Simulation summary

Sr2FeCrAsO3 (P4/nmm, #129); r2SCAN meta-GGA; shear modulus μ: 63.7 GPa; Young's modulus (Y): 157 GPa; transverse contraction ratio: 0.23; crystal density: 5.52 g/cm³; inverse volume compressibility: 93.6 GPa; A^U: 0.26
C3H6S4 (P21/c); r2SCAN+rVV10; shear modulus μ: 7.9 GPa; Young's modulus (Y): 20.0 GPa; transverse contraction ratio: 0.27; crystal density: 1.81 g/cm³; inverse volume compressibility: 14.3 GPa; A^U: 0.78